DFT results

We ran DFT (PBEsol) on the band of the bend of OH bonded to two Al (mixed with the symmetric Mo-O stretch of O bonded to two Al and Mo; the 3rd highest in wavenumber of 3 such; 2 modes per cell) at the reacting site after the step O-H* + (O)2MoF4* → (O)3MoF3* + HF (earlier: MoF6 binds at O-H and loses F as HF, then the grafted group loses F as HF to another O-H) on hydroxylated α-Al2O3(0001), with 15.3 bridging OH per nm² (1.4 nm² cell) (remark: not checked against measurements; the product may have lower forms) and found that its IR intensity per cell with the field normal to the surface is 72 km/mol.